DFT results

Within optB88-vdW//rev-vdW-DF2, the reaction MoF* + H* → Mo* + HF* on Mo/N-terminated β-Mo2N(001) (remark: this method puts whole depositions too far uphill) is found to have a reaction energy (each species adsorbed separately) of 2.13 eV.